Calculated properties

According to DFT-r2SCAN, Ca₁₉Ag₈N₇(100) surface [Fm3̄m] (outermost layer Ag₄N, subsurface 5 Ca) has an outward displacement of the outermost N atoms relative to the slab centre of -0.03 angstrom and an outward displacement of the outermost Ag atoms relative to the slab centre of -0.38 angstrom.

At the DFT-r2SCAN level, LiSr₄B₃N₆(100) surface [Im3̄m] (outermost layer a half-occupied layer of Sr, subsurface N) (remark: The ionisation energy lies outside the usual range, so it may be wrong) shows an outward displacement of the outermost Sr atoms relative to the slab centre of -0.35 angstrom.

At the r2SCAN+rVV10 level, C₉H₁₁ClCuN₆(100) surface [Pmn2₁] (outermost layer H, subsurface H, CN, 2 C, 2 H, N and CuC₃N₂H₃Cl) shows an outward displacement of the outermost H atoms relative to the slab centre of 0.03 angstrom.

According to r2SCAN+rVV10, the (212) surface of meyerhofferite (CaB₃O₃(OH)₅·H₂O) (outermost layer H, subsurface OH (out of BO₃H₃), CaOH₂ (out of CaBO₃H₂), a half-occupied layer of O, H, a half-occupied layer of O, BO₂ (out of CaBO₃H₂), BO, BO₃H₃, 2 H, BO₂H₂ (out of BO₃H₃), BO, CaBO₃H₂, 2 O and H) has an outward displacement of the outermost H atoms relative to the slab centre of 0.07 angstrom.

At the DFT-r2SCAN level, Bi₆IrO₁₂(101̄1) surface [R3̄] (outermost layer a half-occupied layer of BiO, subsurface a half-occupied layer of O, a half-occupied layer of O, a half-occupied layer of BiO and BiO) shows an outward displacement of the outermost O atoms relative to the slab centre of -0.24 angstrom and an outward displacement of the outermost Bi atoms relative to the slab centre of -0.08 angstrom.

According to r2SCAN+rVV10, Ba₂TeSe(101̄1) surface [R3̄m] (outermost layer a half-occupied layer of Te, subsurface Ba) has an outward displacement of the outermost Te atoms relative to the slab centre of 0.01 angstrom.

At the DFT-r2SCAN level, GdScS₃(121) surface [Pnma] (outermost layer S, subsurface 2 S) shows an outward displacement of the outermost S atoms relative to the slab centre of -0.09 angstrom.

According to DFT-r2SCAN, Ti₂CN(100) surface [P4/mmm] (outermost layer a half-occupied layer of TiC, subsurface TiN) has an outward displacement of the outermost Ti atoms relative to the slab centre of -0.28 angstrom and an outward displacement of the outermost C atoms relative to the slab centre of -0.08 angstrom.

According to DFT-r2SCAN, the (110) surface of jadeite (NaAlSi₂O₆) (outermost layer O, subsurface AlO) has an outward displacement of the outermost O atoms relative to the slab centre of 0.08 angstrom.

At the r2SCAN+rVV10 level, Sr₄SnSe₅(100) surface [I4] (outermost layer a half-occupied layer of SnSe, subsurface SrSe) shows an outward displacement of the outermost Sn atoms relative to the slab centre of -0.24 angstrom and an outward displacement of the outermost Se atoms relative to the slab centre of -0.03 angstrom.

At the DFT-r2SCAN level, DyCoSn(101) surface [Pnma] (outermost layer DySn, subsurface Dy) shows an outward displacement of the outermost Sn atoms relative to the slab centre of 0.03 angstrom and an outward displacement of the outermost Dy atoms relative to the slab centre of -0.14 angstrom.

At the DFT-r2SCAN level, RbC₂N₇O₆(001) surface [P1̄] (outermost layer O, subsurface N) shows an outward displacement of the outermost O atoms relative to the slab centre of -0.01 angstrom.

At the DFT-r2SCAN level, YSn₂(001) surface [Cmcm] (outermost layer YSn₂, subsurface YSn₂) shows an outward displacement of the outermost Y atoms relative to the slab centre of 0.05 angstrom.

At the r2SCAN+rVV10 level, BaAg₄Te₃(100) surface [P4/mmm] (outermost layer a half-occupied layer of Ag₂Te₂, subsurface BaAg₂Te) shows an outward displacement of the outermost Ag atoms relative to the slab centre of -0.51 angstrom and an outward displacement of the outermost Te atoms relative to the slab centre of -0.01 angstrom.

At the r2SCAN+rVV10 level, Gd₃CI₃(101̄) surface [P2₁/m] (outermost layer 2 I, subsurface Gd) shows an outward displacement of the outermost I atoms relative to the slab centre of -0.05 angstrom.

At the DFT-r2SCAN level, the (010) surface of ZrSi2 [Cmcm] (ending in Si over Zr) shows an outward displacement of the outermost Si atoms relative to the slab centre of -0.28 angstrom.

At the r2SCAN+rVV10 level, Ba₂Bi₃(011) surface [Immm] (outermost layer a half-occupied layer of Bi, subsurface Ba) shows an outward displacement of the outermost Bi atoms relative to the slab centre of -0.44 angstrom.

At the r2SCAN+rVV10 level, the (01-111) surface of NiPtF2 [R-3m] (ending in half a plane of Pt over F) shows an outward displacement of the outermost Pt atoms relative to the slab centre of -1.04 angstrom.

At the DFT-r2SCAN level, La₃Ag₄Si₂(010) surface [C2/m] (outermost layer La₃Ag₄Si₂, subsurface La₃Ag₄Si₂) shows an outward displacement of the outermost Si atoms relative to the slab centre of 0.02 angstrom.

At the r2SCAN+U level, the (110) surface of SrNi2V2O8 [I41cd] (ending in half a plane of O over O (out of NiV2O4), NiV2O3 (out of NiV2O4), half a plane of O, O, Sr2Ni2O2, O and 2 O) shows an outward displacement of the outermost O atoms relative to the slab centre of -0.16 angstrom.

At the DFT-r2SCAN level, CaRu₂As₂(101) surface [I4/mmm] (outermost layer As, subsurface Ru) shows an outward displacement of the outermost As atoms relative to the slab centre of 0.03 angstrom.

At the DFT-r2SCAN level, BaCu₃InS₄(100) surface [Ama2] (outermost layer a half-occupied layer of Ba, subsurface S) shows an outward displacement of the outermost Ba atoms relative to the slab centre of -0.39 angstrom.

At the r2SCAN+U level, crednerite CuMnO₂(100) surface (outermost layer O, subsurface CuMn) shows an outward displacement of the outermost O atoms relative to the slab centre of -0.07 angstrom.

According to DFT-r2SCAN, La₃Zn₃Ge₂SbO₁₄(101̄0) surface [P321] (outermost layer O, subsurface La) has an outward displacement of the outermost O atoms relative to the slab centre of -0.11 angstrom.